## CoNi3Cu2Sn2 (Pm), +2.4% biaxial strain in the (010) plane
PBEsol results
net magnetic moment μ: 0.07 μB/atom

## orthorhombic ZrSiO4 (Cmmm)
PBEsol results
lowest zone-centre optic mode frequency (negative when imaginary): 133.7 cm^-1
mean clamped-ion dielectric constant: 4.587
directionally averaged long-wavelength refractive index: 2.142
observed: ZrSiO4 (phase not stated): electronic permittivity = 3.8 (refractive index squared); ZrSiO4 (zircon, I41/amd): refractive index = 1.925 (at 589 nm)

## monoclinic Ge2HfN4 (Pm)
PBE results
remark: doubtful: it includes the strain energy of another functional's geometry
E_f: -0.38 eV per atom

## tetragonal ordered ZnS0.4Se0.4Te0.2 (I4mm)
PBEsol results
volume: 19.5 Å³/atom

## tetragonal MgScS2I (I-4m2)
PBEsol results
lowest zone-centre optic mode frequency (negative when imaginary): 48.32 cm^-1

## galena (PbS) (Fm-3m), under 3 GPa pressure
GW (G0W0@PBE) results
calculated band gap: 0.54 eV
observed: PbS (NaCl type, Fm-3m) at ambient pressure: band gap = 0.42 eV (300 K, direct)

## Au2BrF (I41md)
PBE+D3(BJ) results
average electron effective mass: 0.91 m_0

## orthorhombic GeS
MACE-MPA-0 (machine-learned potential) results
remark: doubtful: it includes the strain energy of another functional's geometry
E_f: -0.26 eV per atom
observed: formation enthalpy = -69 kJ/mol (orthorhombic)

## monoclinic ordered GaTe0.5Se0.25S0.25 (Cm)
PBE+D3(BJ) results
hole effective mass (harmonic mean over directions): 0.226 m_0
Voigt–Reuss–Hill shear modulus: 17.40 GPa
E_Hill: 43.58 GPa
ν (Hill average): 0.252
longitudinal wave velocity of the polycrystalline aggregate: 3.218 km s⁻¹

## CuPt-ordered Ga2PAs (R3m)
PBE results
volume: 22.7 Å³/atom

## LuGa2AlSe6 (R3)
LDA results
calculated lowest direct band-gap energy E_dir: 0.402 eV

## ordered ZrS1.25Se0.75, two-dimensional (2D) nanosheet, +3.2% in-plane biaxial strain
PBEsol results
hole effective mass (harmonic mean over directions): 0.225 m_0
total energy per atom referenced to zero strain: 20.24 meV/atom
mean in-plane 2D stress (positive = tensile): 2.481 N/m

## half-Heusler ScNiSb
PBEsol results
lowest zone-centre optic mode frequency (negative when imaginary): 205.7 cm^-1

## monoclinic ordered In0.5Ga0.5AlO3 (Cm), -3% biaxial strain parallel to (010), zero out-of-plane strain
SevenNet-0 (machine-learned potential) results
remark: without LO-TO splitting
highest Γ-point phonon frequency: 814 cm^-1

## tetragonal ordered Na0.5Li0.5H (P4/mmm), biaxial ε_∥ = +2%, (001) plane
r2SCAN results
average electron effective mass: 0.47 m_0

## trigonal AlB3N4 (P3m1), +2% biaxial strain parallel to (11-20), zero out-of-plane strain
r2SCAN+D4 results
hole effective mass (harmonic mean over directions): 0.901 m_0